First-principles data

Formula, Space group, Theory, Result
Rh2ZrAl, #139, r2SCAN meta-GGA, V/N 15.6 Å^3/atom
Ba4Fe3O10, Cmce, r2SCAN+U, valence band edge splitting ΔEv between spin channels 0.71 eV; fully spin-polarised energy range at the bottom of the conduction band 0.62 eV